Calculations on tetragonal GeSi2P4 (I-42m) with r2SCAN meta-GGA yield a mass density of 3.07 g/cm³, an energy above the lowest-energy combination of other phases of 50 meV/atom and an atomisation energy per atom of 3.91 eV per atom. Calculations on monoclinic Fr2GeO3 (C2/m) with r2SCAN meta-GGA yield a mass density of 6.62 g/cm³ and an energy above the lowest-energy combination of other phases of -62 meV/atom. With r2SCAN meta-GGA, we obtain for trigonal Ag9Ti4C3 (P-3m1) a mass density of 8.29 g/cm³, an energy above the lowest-energy combination of other phases of 35 meV/atom, an atomisation energy per atom of 4.59 eV per atom and a Fermi-level density of states of 0.29 per eV per atom. With r2SCAN+U, we obtain for GaV2O4F (C2/m) a mass density of 4.51 g/cm³ and an energy above the lowest-energy combination of other phases of 69 meV/atom.